Calculated properties

compound, space group, system, method, average H–W bond length over 3 bonds to the defect H [Å], total spin moment m_spin [Bohr magnetons]
2H-tungsten disulphide, P6₃/mmc, "sulfur monovacancy neighboring hydrogen in an interstitial position, 2H phase, experimental lattice constants, charge state +1, C_3v symmetry", r2SCAN, 2.043, 0